Formula; Symmetry; Case; Theory; Remark; Result
Nb5Fe4Si4; I4/m; neutral Nb-on-Si antisite, 26-atom cell, from the pure elements; r²SCAN; -; ΔE_f 4.43 eV
tetragonal La₂SbTe₃ (100); P4/nmm, tetragonal; 8.8 Å film; GGA-PBEsol; -; electron affinity χ 4.28 eV
YCuF6; R-3; Ag substituting for Cu, 1 in 4; r2SCAN+rVV10; -; "total spin magnetic moment of the cell 4 μ_B; highest spin magnetic moment among all atomic sites 1.269 μ_B"
TiNiCu2; P4/nmm; (001) surface, 10.4 Å film; r²SCAN; -; surface energy γ 2.26 J/m2
monoclinic Ru₂NaKO₆ (001); C2/c, monoclinic; 13.7 Å film; BEEF-vdW; not the ground state; highest spin magnetic moment among all atomic sites 0.607 μ_B
orthorhombic Al₅Zn₂Sr; Immm, orthorhombic; Ga atom occupying an Al lattice site (7-fold site), 1 in 20; r²SCAN; -; "a 4.206 Å; b 7.265 Å; c lattice constant 10.02 Å; mean dopant-site bond length (CN = 7) 2.743 Å; relative variation of the volume per atom -0.007 %"
CaCuAs; P-6m2; (11-20) surface, 8.1 Å film; HSE; -; electron affinity χ 3.30 eV
tetragonal Ti₂HfC₂N (110); I4mm, tetragonal; 4.4 Å film; HSE03+SOC; doubtful; work function φ 2.97 eV
Y2ScAu2; P4/mbm; (100) surface, 11.9 Å film; r2SCAN+SOC; -; work function φ 3.30 eV
tetragonal BiIn₂Au₂Sb; P-4m2, tetragonal; -; vdW-DF3-opt2; -; electronic DOS in a window of about ±0.4 eV centered on the Fermi energy 0.409 states/eV per atom
tetragonal Al₃Cu₂Pt₃; P4mm, tetragonal; Au atom occupying a Cu lattice site (next to 8 Al and 4 Pt), 1 in 8; GGA-PBEsol; -; substitutional energy -0.40 eV
monoclinic Hf₃S₄SeTe; Cm, monoclinic; Sb atom occupying a Se lattice site, 1 in 4; rVV10; -; electronic DOS in a window of about ±0.4 eV centered on the Fermi energy 0.203 states/eV per atom